{"formula": "face-centered cubic Pd", "case": "(110) surface, slab thickness = 4.2 Å", "xc": "DFT-PBEsol", "near-Fermi-level density of states (DOS, window half-width ≈ 0.2 eV) [states/eV per atom]": 2.748}
{"formula": "iron cobalt boride (FeCoB2)", "sg": "Pmn21", "case": "(100) surface, slab thickness = 9.0 Å", "xc": "DFT-PBE", "near-Fermi-level density of states (DOS, window half-width ≈ 0.2 eV) [states/eV per atom]": 0.605, "spin polarisation near the Fermi level [%]": -49.42, "maximum local spin moment [Bohr magnetons]": 1.975}
{"formula": "barium lead arsenide (Ba2PbAs2)", "sg": "Cmc21", "case": "(100) surface, slab thickness = 4.5 Å", "xc": "DFT-PBEsol", "mean distance to the closest neighbouring atom [angstrom]": 2.958, "z_max − z_min of the slab's atomic positions [angstrom]": 4.789, "minimum atomic pair distance r_min [angstrom]": 2.853}
{"formula": "ordered Zr0.5Ti0.5Si", "sg": "P21/m", "xc": "PET-OMAD-S (machine-learned potential)", "GH [GPa]": 93.12, "Hill-averaged Young's modulus [GPa]": 228.6, "Voigt-Reuss-Hill Poisson ratio ν_VRH": 0.227}
{"formula": "platinum germanide (PtGe)", "case": "(010)-cut slab, approx. thickness 7 Å, Pd instead of the outermost Pt", "xc": "DFT-PBE", "work function φ [eV]": 4.59}
{"formula": "monoclinic ZnWO4", "case": "(001) surface, slab thickness = 10.0 Å", "xc": "HSE06@PBE", "electron affinity χ [eV]": 3.91}
{"formula": "2H-SiC", "sg": "P63mc", "case": "(10-10) surface, 5.3 Å thick hydrogen-passivated film", "xc": "DFT-PBEsol", "remark": "doubtful: it includes the strain energy of another functional's geometry", "surface energy γ relative to the bulk crystal and gas-phase H2 [J m⁻²]": 0.000}
{"formula": "1T-TiSe2", "sg": "P-3m1", "case": "neutral point defect Se_i, 27-atom supercell", "xc": "PBE+D3(BJ)", "near-Fermi-level density of states (DOS, window half-width ≈ 0.4 eV) [states/eV per atom]": 0.414}